A Pb atom occupying an In lattice site (Pb$_{In}$) (site 6 of 6) in In$_{6}$SSe$_{3}$Te$_{2}$ in P3m1 (sublattice concentration 1/18) was studied in r2SCAN+D3(BJ), where its lattice parameter a equals 4.109 Å, its c-axis lattice parameter equals 25.67 Å, its mean dopant-site bond length (CN = 4) equals 2.963 Å and its change in average atomic volume equals 0.979 %.
Within r2SCAN, Ba$_{4}$Mg$_{3}$ in Cmmm is found to have a lattice parameter a of 6.882 Å, a b lattice parameter of 11.98 Å and a c-axis lattice parameter of 7.429 Å.